Calculated properties

NaPbSb (P63mc) by DFT-r2SCAN (remark: doubtful: the gap is so narrow that the bands may be crossed or inverted) → calculated band gap 0.09 eV
Ag3AsO3 (R3c) by DFT-HSE06 → calculated band gap 2.88 eV
In2AlP3 (I4/mmm), on the lattice of In2AlAs3 by r²SCAN-L → calculated band gap 0.00 eV
RhSi4O10 (P4/ncc) by HSE06+D3 → calculated band gap 2.74 eV
La3RhAl3Sn2 (P-62m) by DFT-r2SCAN → calculated band gap 0.00 eV
TiZrS2Se2 (C2/m), on the lattice of HfZrS2Se2 by rev-vdW-DF2 → calculated band gap 0.00 eV
PtZn2Cu4 (R3m), on the lattice of NiZn2Cu4 by DFT-HSE06 → calculated band gap 0.00 eV
C2H9N5S7 (P-1) by r²SCAN+D3(BJ) → calculated band gap 0.72 eV
baddeleyite-type TiO2 (P21/c), +1% uniaxial strain along [010] by DFT-PBEsol → calculated band gap 2.14 eV; vs measured: unstrained TiO2 (anatase, I41/amd): band gap 3.26 eV
Ba4AgAuO6 (Cmcm), at 20 GPa by DFT-HSE06 → calculated band gap 2.70 eV
Mo2PtS6 (P-3m1), on the lattice of Zr2PtS6 by rev-vdW-DF2 → calculated band gap 0.00 eV
In4SeS (P-3m1) by DFT-HSE06 → calculated band gap 0.00 eV